Calculated properties

formula & system & functional & remark & H binding energy relative to interstitial H 6.9 Å into a-InGaZn4O7, positive if bound, E_F at the CBM of a-InGaZn4O7 [eV] \\
\hline
substitutional C on an O site with added H near the amorphous Al2O3/amorphous InGaZn4O7 interface & 6.6 Å into the amorphous InGaZn4O7 from interface 1 & DFT-r2SCAN & one site in one model; includes a wider rearrangement of the stack; an unsure charge correction; the passivant doesn't stay bonded at the defect; its depth differs with its charge; not checked against measurements & -0.30 \\